First-principles data

With HSE06 hybrid DFT, we obtain for Ni5Al3 [Im-3m] an E$_{form}$ of -0.5 eV per atom.
Calculations on In$_2$Ga$_5$N$_4$As$_3$ [Cm] with PET-OMAD-S (machine-learned potential) yield an E$_{form}$ of -0.2 eV per atom.
Calculations on Be$_2$Pb$_5$S$_4$Se$_3$ [R3m] with BEEF-vdW (remark: doubtful: it includes the strain energy of another functional's geometry) yield an E$_{form}$ of -0.4 eV per atom.
With DFT-LDA, we obtain for D022-Mn$_3$Ga an E$_{form}$ of 0.0 eV per atom.